Computed values

formula  symmetry  case  functional  remark  result
AlGa7As8  F-43m, #216  Sr at the Ga position (SrGa), ordered alloy, 24g Wyckoff site, 4-fold As coordination, average bond length 2.46 Å  DFT-HSE06  may be too deep; not checked against measurements  ZPL (e⁻ capture at q = 0) 1.08 eV
O vacancy near the Al2O3/Ga-terminated GaAs(001) interface  -  0.1 Å into the amorphous Al2O3 from interface 1, the upper cation-terminated (001) face of GaAs against Al2O3  DFT-HSE06  one site in one model; one charge is only metastable; the glass itself may hold the carrier; includes a wider rearrangement of the stack; this method missed its lab check  Et − Ev (0/-1), GaAs 2.12 eV; Et − Ev (0/-2), GaAs 1.79 eV
the reaction Ta(NH3)Cp(CO)* → Ta(NH3)(Cp)* + CO* on N-terminated ε-TaN(10-11)  -  -  harmonic transition-state theory on RPBE//rev-vdW-DF2  -  log10 kf(200 °C) in s⁻¹ 4.3; log10 kf(300 °C) in s⁻¹ 5.8; log10 kf(400 °C) in s⁻¹ 6.8; log10 kb (s⁻¹ per site, unit coverages) at 300 °C 13.1
wurtzite ZnO with Co on 33.3% of the cation sites  -  stress-free, one quasi-random Zn32Co16O48 cell  r²SCAN+rVV10  an electronic state is unsure  V/N_cation 23.40 Å^3; axial ratio 1.609; mean wurtzite internal parameter u 0.3801; net spin magnetic moment of the simulation cell, parallel initial spins 48 Bohr magnetons
isolated slab with 6 metal-atom layers built from bulk ferroelectric Pca21 HfO2 in the (010) orientation  -  polar axis along c, 3 H2O adsorbed on each surface per 26 Å² cell  r²SCAN on r²SCAN+rVV10 geometries  the same calculation in r2SCAN+rVV10 missed its lab check; the bare film is only metastable  adsorption energy per H2O relative to the bare film (negative if favorable) -1.427 eV
MgZnO2 (Pmc21) with 12.5% of the Zn sites occupied by Sn (2.6×10²¹ cm⁻³)  -  ordered alloy supercell, periodic charge-neutral doping, pristine r2SCAN lattice constants, SOC not included  HSE06 on r²SCAN geometries  not checked against measurements; the host is distorted throughout the cell  doping-induced valence band edge shift (aligned at the host cores) -0.067 eV; unfolded spectral weight of the valence band maximum 75 %; Sn contribution to the valence band maximum 0.1 %
amorphous ternary oxide containing gallium and zinc in a mole ratio of 5 to 1  -  Zn atom (bonded to 4 O; 3.95 Å from the defect) at interstitial H (charge -1; as a hydroxyl; nearest metals Ga at 2.5 Å, Ga at 2.5 Å, Ga at 2.5 Å, Zn at 2.6 Å and Ga at 3.2 Å)  LAK on r²SCAN geometries  such values missed their lab check; a learned potential made the glass; metals trap two of the electrons  ⁶⁷Zn C_Q -17.4 MHz
bare Ru(0001)  -  band of the skeletal bend at N bonded to two C and two Ru (mixed with the antisymmetric Ru-N stretch of N bonded to two C and two Ru; the 2nd highest in wavenumber of 3 such; one mode per cell) at the reacting site before the step NMe2* → MeN=CH2* + H* (earlier: NMe2 is adsorbed alone), 1.0 nm² cell  r²SCAN+rVV10  -  share of the assigned vibration in the band 37 %